First-principles data

Within transition-state theory on optB88-vdW//r2SCAN+rVV10 (no better than guessing on published processes), the initial uptake of MoO2Cl2 with no inhibitor on bare Mo(110) against amorphous HfO2 having 6.7 F·nm⁻² (10 Pa precursor partial pressure) (remark: r2SCAN+rVV10 missed its lab check on sticking probabilities; first steps on ideal surfaces, not a film's selectivity; one patch of a glass that a learned potential made; the limits are for a further step that takes 1 s or no time; the slab has a lower form; this approach missed its lab check on selectivity; uptake on Mo(110) may be too high) is found to have a lower-bound estimate of lg[R(Mo(110))/R(fluorinated HfO2)], T = 250 °C of 0.0, a lower-bound estimate of lg[R(Mo(110))/R(fluorinated HfO2)], T = 400 °C of 0.4, a lower-bound estimate of lg[R(Mo(110))/R(fluorinated HfO2)], T = 550 °C of 1.0, an upper limit of log10 of the uptake rate on Mo(110) over that on fluorinated HfO2 at 250 °C of 1.1, an upper limit of log10 of the uptake rate on Mo(110) over that on fluorinated HfO2 at 400 °C of 4.6 and an upper limit of log10 of the uptake rate on Mo(110) over that on fluorinated HfO2 at 550 °C of 6.9.